Simulation summary

r2SCAN+rVV10 run on CsGe (C2/c) finished: bulk modulus K = 15 GPa
HSE06 run on B19C2N19 (R3m, no. 160), spin-restricted finished: density = 3.54 g/cc
Boltzmann equation in r2SCAN run on BeAlAsTe (P3m1, no. 156), temperature: 300, grain: 20 finished: average lattice thermal conductivity at room temperature from the Boltzmann transport equation with r2SCAN = 49.79 W m-1 K-1, lattice thermal conductivity along the least conductive direction at room temperature (BTE, r2SCAN) = 37.83 W m-1 K-1, r2SCAN Boltzmann-transport lattice thermal conductivity anisotropy (highest/lowest direction) at room temperature = 1.47, ⟨Γ/ω⟩ (phonon BTE, r2SCAN, 300 K) = 0.33 %, coherence fraction κ_C/(κ_P + κ_C) at room temperature from r2SCAN BTE calculations = 0.03 %, average lattice thermal conductivity at room temperature for a grain size of 20 nm (r2SCAN) = 6.4 W m-1 K-1
r2SCAN+rVV10 run on Os3P3Te2Se (P2_1/c, no. 14) finished: density = 10.20 g/cc, formation energy with respect to competing phases = 22 meV atom⁻¹, atomisation energy per atom = 5.36 eV/atom
HSE06 run on indium tin chloride (InSn2Cl5) (I4/mcm, no. 140) finished: theoretical bandgap = 3.5 eV
r2SCAN run on Be2SnSiP4 (P-4m2, no. 115) finished: ε_elec from r2SCAN = 9.34
r2SCAN+rVV10 run on calcium indium nitride (CaIn2N2) (R-3m, no. 166) finished: ΔH_f = -0.6 eV/atom
r2SCAN+rVV10 run on CsIn2SbAs(10-14) surface (R-3m, no. 166) finished: E_vac − E_F = 3.5 eV
r2SCAN run on scandium selenide (Sc3Se4) (C2/m, no. 12) finished: density = 4.66 g/cc, formation energy with respect to competing phases = -11 meV atom⁻¹, atomisation energy per atom = 5.14 eV/atom, Fermi-level density of states = 0.34 per eV per atom
r2SCAN+U run on copper cadmium oxide (Cu2CdO4) (I4_1/a, no. 88) finished: density = 6.75 g/cc, formation energy with respect to competing phases = -3 meV atom⁻¹
r2SCAN run on thorium protactinium carbide (Th3PaC4) (R-3m, no. 166) finished: net spin moment = 0.0 μB/atom
r2SCAN run on scandium oxide (Sc2O3) (R-3c, no. 167), (11-20) surface plane finished: surface energy σ = 1.7 J m-2
r2SCAN run on CuBe2BS4(101) surface (I-4, no. 82) finished: surface energy σ = 0.8 J m-2
r2SCANh, of the electrons alone, at long wavelengths run on Zn10Si9As12P4Te4 (I-4) finished: refraction index = 3.134, birefringence = 0.013
strained cells' levels (r2SCAN, without spin-orbit coupling) run on Mg3MoO6 (R3) finished: electron deformation potential = 0.9 eV
r2SCAN run on sodium cobalt arsenide (NaCoAs) (P4/nmm, no. 129) finished: smallest principal plasma frequency = 1.54 eV, maximum directional plasma frequency ω_p,max = 3.21 eV, a-axis plasma energy ħω_p = 3.21 eV, plasma frequency along the b axis = 3.21 eV, plasma frequency ω_p along c = 1.54 eV, r.m.s. velocity on the Fermi surface = 2.77 10⁵ m/s